{"compound": "ZrCu6Ga6", "space_group": "Immm", "system": "Mn incorporated on the Cu sublattice (Mn_{Cu}) (site 1 of 2), 16.7% Mn", "method": "HISS", "density of states within about 0.4 eV of the Fermi level [states/eV per atom]": 0.218, "spin polarisation near the Fermi level [%]": -12.80, "net spin moment of the cell [μB]": 4.242, "largest spin moment on one atom [μB]": 4.142}
{"compound": "β-dicobalt diphosphate(110) slab", "system": "5.0 Å film", "method": "HSE12", "net magnetic moment [μB/atom]": 0.5}
{"compound": "ordered Sn0.5Ge0.5Se2", "system": "Bi incorporated on the Sn sublattice (Bi_{Sn}) in a sheet, 1 in 4", "method": "revTPSS", "remark": "doubtful: it includes the strain energy of another functional's geometry", "substitution energy [eV]": 0.9}
{"compound": "VTaCSi", "space_group": "P-3m1", "system": "neutral Ta interstitial, 32-atom cell", "method": "r²SCAN+SOC", "density of states within about 0.4 eV of the Fermi level [states/eV per atom]": 0.442}
{"compound": "ordered CoGa0.8Al0.2", "space_group": "P4/mmm", "method": "r²SCAN", "formation energy [eV/atom]": -0.3}
{"compound": "NbAu4", "space_group": "I4/m", "system": "(100) surface, 9.6 Å film", "method": "WC", "density of states within about 0.2 eV of the Fermi level [states/eV per atom]": 0.771}
{"compound": "Ti3AgTe6", "space_group": "R-3", "method": "GGA-PBEsol", "lattice constant a [Å]": 6.553, "lattice constant c [Å]": 20.35, "density [g/cm³]": 6.695, "mean distance to the nearest neighbour [Å]": 2.754, "shortest distance between two atoms [Å]": 2.735}
{"compound": "Ti2CoGa", "space_group": "P4/mmm", "system": "(110) surface, 9.8 Å film", "method": "r²SCAN+rVV10", "density of states within about 0.2 eV of the Fermi level [states/eV per atom]": 0.939}
{"compound": "Y2CS", "space_group": "R-3m", "system": "neutral Cu in an interstitial position (Cu_{i}), 28-atom cell, from the pure elements", "method": "vdW-DF3-opt2", "remark": "doubtful: it includes the strain energy of another functional's geometry", "formation energy [eV]": 2.0}
{"compound": "Pt3Al", "space_group": "I4/mcm", "system": "Li substituting for Al, 12.5% Li", "method": "HSE", "density of states within about 0.4 eV of the Fermi level [states/eV per atom]": 0.496}
{"compound": "BaTiO3", "space_group": "Amm2", "system": "As substituting for Ti, 1 in 6", "method": "MACE-MPA-0+D3(BJ) (machine-learned potential)", "substitution energy [eV]": 6.2}
{"compound": "PdV2Te6", "system": "sheet", "method": "r²SCAN", "work function [eV]": 5.0}
{"compound": "MnFeCoNi", "space_group": "I-4m2", "system": "neutral Fe-on-Ni antisite defect (Fe_{Ni}), 32-atom cell, from the pure elements", "method": "GGA-PBEsol", "remark": "doubtful", "formation energy [eV]": -0.1}
{"compound": "trisilver arsenate (Ag3AsO4)", "space_group": "R3c", "system": "S incorporated on the O sublattice (S_{O}) (1-fold site), 1 in 16", "method": "r²SCAN", "lattice constant a [Å]": 8.711, "lattice constant c [Å]": 10.91, "mean distance from the doped site to its nearest neighbour [Å]": 2.224, "change in volume per atom [%]": 3.249}
{"compound": "PtS2", "space_group": "Fd-3m", "system": "(001) surface, 12.5 Å film", "method": "GGA-PBEsol", "electron affinity [eV]": 5.4}
{"compound": "TiCoAgAl(110) slab", "space_group": "P4mm", "system": "4.0 Å film", "method": "GGA-PBEsol", "calculated band gap [eV]": 0.0}